Task: estimate the r2SCAN+rVV10 result for V(110) on a polar orthorhombic hafnia-type HfO₂(210) substrate (remark: this method failed a lab check: a work of adhesion's change between two substrates).
Answer: interfacial work of separation 2.16 J/m², Wad (capped at 2γ_metal) 2.16 J/m² and contact angle θ 105 degrees

Task: estimate the r2SCAN+rVV10 result for rhombohedral NaRhO₂(0001) on tetragonal Sr₃SiO₅(110).
Answer: interfacial work of separation 1.26 J/m², minimum interfacial distance 2.17 Å and interface dipole Δ -1.16 eV

Q: What does r2SCAN+rVV10 give for bilayer TaFeTe3 (remark: this method failed a lab check: work of separation)?
A: The work of adhesion is 0.338 J/m².

Task: estimate the r2SCAN+rVV10 result for P-3m1 La2O3(0001) on P63/mmc SrAgP(0001).
Answer: interfacial work of separation 0.70 J/m², minimum interfacial distance 2.45 Å and interface dipole Δ 0.79 eV